demicheleite-(Br) (bismuth sulfobromide) | r2SCAN+rVV10 | ρ: 6.49 g/cc | energy relative to the most stable decomposition products: -41 meV/atom | energy of cohesion: 3.02 eV/atom [experimental value: density 6.83 g/cm³ (298 K, X-ray)]
LaIr2Si2 (P4/nmm) | r2SCAN meta-GGA | ρ: 10.93 g/cc | energy relative to the most stable decomposition products: 23 meV/atom | energy of cohesion: 6.61 eV/atom | total DOS at the Fermi energy: 0.54 per eV per atom
Ti₃Ir₂PdGa₃ (No. 189) | r2SCAN meta-GGA | ρ: 10.30 g/cc | energy of cohesion: 5.37 eV/atom | total DOS at the Fermi energy: 0.23 per eV per atom
TiPtZn2 (F-43m) | r2SCAN+rVV10 | ρ: 10.79 g/cc | energy of cohesion: 4.20 eV/atom | total DOS at the Fermi energy: 0.367 per eV per atom
BiSn₂Te₂ (No. 166) | r2SCAN meta-GGA | ρ: 7.07 g/cc | energy relative to the most stable decomposition products: 60 meV/atom | energy of cohesion: 2.82 eV/atom | total DOS at the Fermi energy: 0.05 per eV per atom
Y₂RhIr (No. 225) | DFT (PBEsol) | ρ: 10.14 g/cc | total DOS at the Fermi energy: 0.37 per eV per atom
Ba2AsBr (R-3m) | r2SCAN+rVV10 | ρ: 4.69 g/cc | energy relative to the most stable decomposition products: -45 meV/atom | energy of cohesion: 4.14 eV/atom
BaLaAgBr₆ (No. 174) | r2SCAN+rVV10 | ρ: 5.35 g/cc | energy relative to the most stable decomposition products: 22 meV/atom | energy of cohesion: 4.01 eV/atom
La2Sb (I4/mmm) | r2SCAN+rVV10 | ρ: 6.81 g/cc | energy relative to the most stable decomposition products: -36 meV/atom | energy of cohesion: 4.84 eV/atom | total DOS at the Fermi energy: 0.91 per eV per atom [experimental value: density 6.87 g/cm³ (298 K, X-ray density)]
KZn₄As₃ (No. 166) | r2SCAN meta-GGA | ρ: 5.00 g/cc
niobium pentoxide (Nb₂O₅) (No. 5) | r2SCAN+rVV10 | ρ: 5.73 g/cc | energy relative to the most stable decomposition products: 344 meV/atom | energy of cohesion: 6.56 eV/atom [experimental value: Nb2O5 (phase not stated): density 4.47 g/cm³ (theoretical (fully dense)), cohesive energy 6.85 eV per atom (atomization enthalpy at 298 K, from measured heats, thermochemical cycle)]
orthorhombic BaBr2 (Pnma) | r2SCAN+rVV10 | ρ: 4.90 g/cc | energy relative to the most stable decomposition products: -834 meV/atom | energy of cohesion: 4.29 eV/atom [experimental value: density 4.781 g/cm³ (C23), cohesive energy 4.04 eV per atom (heats of formation)]
Sc₃CoAl₃Ge₂ (No. 189) | r2SCAN meta-GGA | ρ: 4.62 g/cc | energy relative to the most stable decomposition products: -44 meV/atom | energy of cohesion: 4.69 eV/atom | total DOS at the Fermi energy: 0.29 per eV per atom
LiIrB (No. 70) | r2SCAN meta-GGA | ρ: 9.57 g/cc | energy relative to the most stable decomposition products: 71 meV/atom | energy of cohesion: 5.47 eV/atom | total DOS at the Fermi energy: 0.08 per eV per atom
BiSnSbO₆ (No. 149) | r2SCAN meta-GGA | ρ: 7.34 g/cc | energy of cohesion: 4.40 eV/atom
AuSn₃Sb₆ (No. 166) | r2SCAN meta-GGA | ρ: 7.64 g/cc | energy relative to the most stable decomposition products: 60 meV/atom | energy of cohesion: 2.83 eV/atom | total DOS at the Fermi energy: 0.40 per eV per atom
Sr₂H₃I (No. 164) | r2SCAN+rVV10 | ρ: 4.33 g/cc | energy relative to the most stable decomposition products: -3 meV/atom | energy of cohesion: 3.10 eV/atom
KLiBe2F6 (P1) | r2SCAN+rVV10 | ρ: 2.43 g/cc | energy relative to the most stable decomposition products: 19 meV/atom | energy of cohesion: 4.96 eV/atom
CaThGa₄ (No. 191) | DFT (PBEsol) | ρ: 6.97 g/cc | total DOS at the Fermi energy: 0.35 per eV per atom
Ti2O3S (C2) | r2SCAN meta-GGA | ρ: 3.37 g/cc | energy of cohesion: 6.32 eV/atom
NbSe₂Cl₂ (No. 12) | r2SCAN+rVV10 | ρ: 4.57 g/cc | energy relative to the most stable decomposition products: -8 meV/atom | energy of cohesion: 4.12 eV/atom
Li9Cu4Cl7 (P4/mmm) | optB86b-vdW | ρ: 2.93 g/cc | total DOS at the Fermi energy: 0.121 per eV per atom
Ra2NiPt (P-3m1) | r2SCAN meta-GGA | ρ: 9.46 g/cc | energy relative to the most stable decomposition products: 180 meV/atom | energy of cohesion: 3.62 eV/atom | total DOS at the Fermi energy: 0.39 per eV per atom
NaHf3P4 (R-3m) | r2SCAN meta-GGA | ρ: 7.13 g/cc | energy of cohesion: 5.40 eV/atom | total DOS at the Fermi energy: 0.233 per eV per atom